First-principles data

crystal, system, theory, remark, "ε(+2/+1) − E_VBM, 4H-SiC [eV]", "ε(+1/0) − E_VBM, 4H-SiC [eV]", "ε(0/-1) − E_VBM, 4H-SiC [eV]"
oxygen interstitial (O_i) in the vicinity of the SiO2–4H-SiC(11-20) interface, "7.4 Å into 4H-SiC from interface 2, bonded to 1 C + 2 Si at charge +2 and to 4 Si at charge -2", TASK, one site in one model; one charge is only metastable; the same calculation in HSE06 missed its lab check, -0.51, -0.05, 3.35